First-principles data

[LAK on r2SCAN geometries] amorphous InGaZnO4 of low density (5.24 g/cm³), Zn atom (bonded to 4 O; 2.64 Å from the defect) at interstitial H (charge -1; as H on metal; nearest metals In at 1.8 Å, In at 1.9 Å, Zn at 2.6 Å, Ga at 2.8 Å and In at 3.4 Å) (remark: such values missed their lab check; a learned potential made the glass; usually not the lowest form at this charge; includes a lasting rearrangement of the glass): ⁶⁷Zn NQCC (C_Q) = 19.7 MHz